1. orthorhombic BaSbO$_{2}$Cl (Cmcm), point defect Sn$_{Sb}$, in the growth limit that most favours this defect: r2SCAN with HSE06 band edges defect formation energy ΔH$_{D}$,q (q = +1, E$_{F}$ = E$_{V}$) 0.23 eV, defect formation energy ΔH$_{D}$,q (q = 0, E$_{F}$ = E$_{V}$) 1.06 eV
2. orthorhombic Fe$_{5}$Pd$_{6}$Au intermetallic (Immm): r2SCAN meta-GGA electric field gradient V$_{zz}$ at Au 5.79 ×10²¹ V/m², EFG asymmetry parameter η at the Au site 0.77, unsigned quadrupole coupling constant (QCC) of Au 76.6 MHz, highest pure quadrupole resonance frequency of gold 41.9 MHz
3. hexagonal lanthanum indium bromide (La$_{5}$In$_{3}$Br) (P6$_{3}$/mcm): r2SCAN meta-GGA electric field gradient V$_{zz}$ at In 6.10 ×10²¹ V/m², EFG asymmetry parameter η at the In site 0.64, unsigned quadrupole coupling constant (QCC) of In 114 MHz, highest pure quadrupole resonance frequency of indium 18.3 MHz, electric field gradient V$_{zz}$ at Br -3.52 ×10²¹ V/m², EFG asymmetry parameter η at the Br site 0.00
4. cubic magnesium iridium boride (Mg$_{8}$Ir$_{4}$B) (Fd$\bar{3}$m), Mössbauer hyperfine parameters of 193Ir: r2SCAN meta-GGA quadrupole splitting ΔE$_{Q}$ of Ir -1.67 mm/s, electric field gradient V$_{zz}$ at Ir -10.9 ×10²¹ V/m², EFG asymmetry parameter η at the Ir site 0.00
5. cubic MnRhPdZn intermetallic (F$\bar{4}$3m): r2SCAN with spin–orbit coupling Mn orbital moment for magnetization along [1 $\bar{1}$ 1] 0.018 μB, Mn orbital moment for magnetization along [110] 0.019 μB
6. tetragonal ScHfIrGa intermetallic (P4mm): r2SCAN meta-GGA electric field gradient V$_{zz}$ at Hf 4.13 ×10²¹ V/m²
7. monoclinic cesium mercury nickel bromide (Cs$_{2}$Hg$_{2}$NiBr$_{8}$) (C2/m): r2SCAN+U+rVV10 energy above the convex hull 49 meV/atom, D$_{calc}$ 5.26 g/cm^3, formation energy with SOC -1.019 eV per atom
8. orthorhombic Fe$_{3}$Zn intermetallic (Cmmm): r2SCAN with spin–orbit coupling anisotropy constant K 0.33 MJ/m³, E$_{MCA}$ 0.034 meV per magnetic atom
9. tetragonal yttrium iron germanide (YFe$_{2}$Ge$_{2}$) (I4/mmm): r2SCAN with spin–orbit coupling m$_{orb}$(Fe) for M ∥ c 0.068 μB, Fe orbital magnetic moment (spin quantization axis along a) 0.070 μB
10. monoclinic barium manganese oxide (BaMn$_{2}$O$_{4}$) (P2$_{1}$/m): r2SCAN meta-GGA Néel temperature 141 K, mean-field ordering temperature 341 K, paramagnetic Curie–Weiss temperature -384 K, bandwidth of the spin-wave dispersion 48 meV, fastest spin-wave speed 20 km/s
11. LaAu4In (F-43m), 197Au Mössbauer spectrum: r2SCAN meta-GGA quadrupole splitting ΔE$_{Q}$ of Au -2.29 mm/s, electric field gradient V$_{zz}$ at Au -21.6 ×10²¹ V/m², EFG asymmetry parameter η at the Au site 0.00
12. C26H18Cl6N2O2 (P-1): r2SCAN+rVV10 shifted to the HSE06 gap Abbe coefficient 3.6
13. tetragonal strontium gallium niobium oxide (Sr$_{2}$GaNbO$_{6}$) (I4/m), point defect Ti$_{Nb}$, in the growth limit that most favours this defect: r2SCAN with HSE06 band edges defect formation energy ΔH$_{D}$,q (q = 0, E$_{F}$ = E$_{V}$) 1.34 eV, defect formation energy ΔH$_{D}$,q (q = -1, E$_{F}$ = E$_{V}$) 2.24 eV
14. tetragonal lanthanum nickel gold germanide (La$_{2}$Ni$_{4}$AuGe$_{3}$) (P$\bar{4}$m2): r2SCAN meta-GGA electric field gradient V$_{zz}$ at Au 15.4 ×10²¹ V/m², EFG asymmetry parameter η at the Au site 0.00
15. triclinic C$_{15}$H$_{22}$AlNO (P$\bar{1}$): r2SCAN+rVV10 average net Bader charge per H atom 0.01 e, average net Bader charge per C atom -0.01 e
16. SrPdWO6 (P312): r2SCAN meta-GGA one-dimensional rms displacement of Sr atoms at 298 K 0.093 Å, one-dimensional rms displacement of Pd atoms at 298 K 0.069 Å, one-dimensional rms displacement of W atoms at 298 K 0.073 Å, one-dimensional rms displacement of O atoms at 298 K 0.094 Å
17. orthorhombic BaCeO$_{3}$ (010) grown on cubic PbSe (100): r2SCAN+rVV10 with HSE06 band edges (remark: this method missed its lab check) conduction band offset ΔE$_{c}$ (positive if lower in the substrate) 1.55 eV
18. tetragonal Ti$_{4}$MnRh intermetallic (P4/mmm): r2SCAN with spin–orbit coupling m$_{orb}$(Mn) for M ∥ c 0.013 μB, Mn orbital magnetic moment (spin quantization axis along a) 0.012 μB
19. GaAs/In$_{0.4375}$Al$_{0.5625}$As$_{0.0625}$P$_{0.9375}$, pseudomorphic on GaAs(001): HSE06 with spin–orbit coupling conduction band offset ΔE$_{c}$ (positive if lower in the first layer) 0.178 eV
20. Sr3In5 (Cmcm), holes: r2SCAN with spin–orbit coupling (remark: The undoped crystal's own electrons and holes change the coefficient by 10 μV/K or more up to 10²¹ per cm³ at 300 K, up to 10²¹ at 600 K and up to 10²¹ at 900 K, and the second set's often at heavier doping and lower temperature too. Those values hang on the overlap, and on giving electrons and holes the same relaxation time. r2SCAN can close a real gap. HSE06 gives these bands no gap) (PF/τ)_max (300 K) 0.29 ×10¹⁰ W/(m K² s), (PF/τ)_max (600 K) 1.9 ×10¹⁰ W/(m K² s)
21. trigonal SiAs$_{4}$Te$_{7}$ (P$\bar{3}$m1): r2SCAN with spin–orbit coupling (remark: The undoped crystal's own electrons and holes change the coefficient by 10 μV/K or more up to 10¹⁹ per cm³ at 300 K, up to 10²⁰ at 600 K and up to 10²⁰ at 900 K, and the second set's often at heavier doping and lower temperature too. Those values, of which some even have their sign reversed, hang on the gap, and on giving electrons and holes the same relaxation time. r2SCAN usually makes a gap too narrow. HSE06 gives these bands a gap of 0.17 eV) ratio of a-axis electrical conductivity to relaxation time at 600 K without doping 6.8 ×10¹⁸ per Ω m s, ratio of a-axis electrical conductivity to relaxation time at 900 K without doping 15 ×10¹⁸ per Ω m s, σ$_{cc}$/τ at zero doping and T = 300 K 0.81 ×10¹⁸ per Ω m s, σ$_{cc}$/τ at zero doping and T = 600 K 3.6 ×10¹⁸ per Ω m s
22. monoclinic thallium indium oxide (Tl$_{3}$InO$_{3}$) (P2$_{1}$/m): r2SCAN+rVV10 shifted to the HSE06 gap computed excess of the optical onset over the energy gap 0.62 eV, ideal solar conversion efficiency of a 0.5 micron thick PV cell without phonon-assisted absorption 13.9 %
23. Sr2Pd4AuSn3 (P-4m2): r2SCAN meta-GGA electric field gradient V$_{zz}$ at Au 8.12 ×10²¹ V/m², EFG asymmetry parameter η at the Au site 0.00
24. MgV2O6 (C2/c): r2SCAN meta-GGA polaron-renormalized hole effective mass 9.0 m0
25. β-Ga$_{2}$O$_{3}$ (100) contacted by Yb: r2SCAN meta-GGA interface energy E$_{int}$ -8.21 J/m2
26. tetragonal MnCo intermetallic (P4/nmm): r2SCAN meta-GGA volume 12.3 Å^3/atom
27. rhombohedral As$_{4}$Te$_{3}$ (R$\bar{3}$m): r2SCAN+rVV10 lateral contraction ratio ν 0.24
28. orthorhombic Ca$_{2}$Pd$_{5}$Au$_{4}$ intermetallic (Fmmm): r2SCAN meta-GGA unsigned quadrupole coupling constant (QCC) of Au 256 MHz, highest pure quadrupole resonance frequency of gold 129 MHz
29. osarsite (OsAsS) (P2$_{1}$/c), Mössbauer hyperfine parameters of 189Os: r2SCAN meta-GGA signed quadrupole coupling constant (QCC) of Os -11.85 mm/s, electric field gradient V$_{zz}$ at Os -16.6 ×10²¹ V/m², EFG asymmetry parameter η at the Os site 0.08
30. Cs2CrSnCl6 (I4/mmm): r2SCAN+U+rVV10 magnitude of the spin contribution to the chromium magnetic moment in the presence of SOC 3.46 μB
31. film of cubic Lu$_{2}$O$_{3}$ (100) on SiO$_{2}$ (001) [P4$_{1}$2$_{1}$2]: r2SCAN+rVV10 separation work 2.15 J/m2, interface dipole potential -1.86 eV
32. orthorhombic CdC$_{2}$H$_{3}$PO$_{3}$·H$_{2}$O (Pmn2$_{1}$), hole-type charge carriers: HSE06 with spin–orbit coupling Seebeck coefficient at 900 K and a carrier concentration of 1e+18 cm⁻³ 738 μV K⁻¹, Seebeck coefficient at 900 K and a carrier concentration of 1e+19 cm⁻³ 540 μV K⁻¹, Seebeck coefficient at 900 K and a carrier concentration of 1e+20 cm⁻³ 342 μV K⁻¹, Seebeck coefficient at 900 K and a carrier concentration of 1e+21 cm⁻³ 149 μV K⁻¹